Computed values

r2SCAN run on K2Ge2Br4ICl [Pm, #6] (remark: doubtful) finished: directionally averaged hole effective mass (harmonic mean) = 1.520 m_0
HSE06 run on BaTiO3 [Amm2] (remark: doubtful) finished: directionally averaged hole effective mass (harmonic mean) = 1.201 m_0
HSE06+D3(BJ) run on C8H10P2 [P21/c] (remark: doubtful) finished: directionally averaged hole effective mass (harmonic mean) = 3.282 m_0
PBEsol run on Rh4Sb4SeS3 [R3, #146], -1.5% biaxial strain parallel to (0001) finished: directionally averaged hole effective mass (harmonic mean) = 0.361 m_0, E_strain = 7.023 meV atom⁻¹, average in-plane stress (tensile positive) = -4.050 GPa
r2SCAN+D3(BJ) run on C13H12N2O2 [P-1, #2], +2.4% biaxial strain in (001), no Poisson relaxation finished: directionally averaged hole effective mass (harmonic mean) = 4.683 m_0, E_strain = 0.574 meV atom⁻¹, average in-plane stress (tensile positive) = 0.384 GPa
r2SCAN+rVV10 run on zirconium tin selenide (Zr2SnSe6) [C2/m, #12] finished: directionally averaged hole effective mass (harmonic mean) = 0.461 m_0
HLE17 run on potassium sodium selenide (KNaSe) [P4/nmm, #129] (remark: doubtful) finished: directionally averaged hole effective mass (harmonic mean) = 1.343 m_0
PBEsol run on magnesium cadmium telluride (MgCd3Te4) [R3m, #160] finished: directionally averaged hole effective mass (harmonic mean) = 0.201 m_0
PBEsol run on lead zirconium oxide (PbZrO3) [P2_1/m, #11], -2.4% [010] uniaxial strain (remark: doubtful) finished: directionally averaged hole effective mass (harmonic mean) = 2.137 m_0
rSCAN run on magnesium mercury telluride (MgHgTe2) [Pmn2_1, #31], +1.5% [010] uniaxial strain, lateral dimensions fixed finished: directionally averaged hole effective mass (harmonic mean) = 0.449 m_0, E_strain = 1.385 meV atom⁻¹, axial stress under uniaxial loading (tensile positive) = 0.862 GPa
LDA run on Cd3MnS3Se [Amm2] finished: directionally averaged hole effective mass (harmonic mean) = 0.316 m_0, maximum local spin moment = 4.485 μB
r2SCAN run on lead tin magnesium telluride (Pb3SnMgTe5) [R3m, #160], -3% [11-20] uniaxial strain finished: directionally averaged hole effective mass (harmonic mean) = 0.222 m_0, E_strain = 3.853 meV atom⁻¹, axial stress under uniaxial loading (tensile positive) = -1.231 GPa